DFT results

Task: estimate the PBE+SOC result for a freestanding sheet of GeS (germanium monosulfide) (cell parameters taken from SnS).
Answer: ionization energy 5.33 eV

Task: estimate the PBEsol result for a freestanding sheet of Sn3Ge5S3Se5.
Answer: calculated band gap 0.79 eV

Task: estimate the LDA result for orthorhombic TiTaGe2Si2 (F222, orthorhombic).
Answer: lattice parameter a 4.831 Å, b-axis lattice constant 8.343 Å, c-axis lattice parameter 8.675 Å, ρ 8.173 g/cm^3, nearest-neighbor distance averaged over all atoms 2.566 Å and minimum distance from Ta to its nearest neighbors 2.597 Å

Q: What does LDA give for tetragonal hafnium dioxide (under 4 GPa)?
A: The lowest optical phonon frequency at Γ (imaginary shown as negative) is 109.8 cm-1, the average high-frequency dielectric constant is 5.240, the zero-frequency electronic refractive index (directional average) is 2.289 and the birefringence (n_e − n_o) is -0.092.
Experiment gives HfO2 (phase not stated) at ambient pressure an electronic permittivity of 4 (refractive index squared) and a refractive index of 1.95 (infrared).